Simulation summary

Task: estimate the r²SCAN result for RbAmO2 (R-3m).
Answer: mean Bader basin volume (Rb) 24.2 Å³, mean Bader basin volume (Am) 18.6 Å³ and mean Bader basin volume (O) 15.5 Å³